Simulation summary

Crystal & Functional & Remark & Adsorption energy at the step's foot, from the free atom (negative if bound) [eV] \\
\hline
isolated Ni adatom at the A-type step (square microfacet) of Ir(111) & DFT (PBEsol) & the same calculation in r2SCAN+rVV10 missed its lab check on metal adatoms; functionals disagree on its spin & -5.747 \\